Simulation summary

Compound & Method & Remark & C–H distance in the transition state, breaking bond [Å] & Transition-state H–O distance for the bond being formed [Å] & Magnitude of the imaginary frequency at the transition state in the rigid-slab approximation [cm^-1] & net Bader charge of the adsorbate at the transition state [e] & Zero-point energy correction to the forward activation energy [eV] \\
\hline
the reaction CH3C(O)C(CH)CH2* + O* → CH2C(CH)C(CH2)O* + OH* on Ru(10-11) & rev-vdW-DF2 & the barrier may be too low, as DFT didn't follow the whole path & 1.58 & 1.12 & 637 & -1.53 & -0.12 \\